DFT results

According to r²SCAN+rVV10, the reaction SnH4(g) → SnH3* + H* (dissociative adsorption) at the two atoms of one dimer (bare Si and bare Si) on otherwise Cl-passivated Si(001)-(2 × 1) surface (cell area 2.36 nm²) has a saddle-point distance R(Sn···Si) of the bond formed in the reaction of 3.35 Å, a saddle-point distance R(H···Si) of the bond formed in the reaction of 1.60 Å and a TS bond length of the scissile Sn-H bond of 1.95 Å.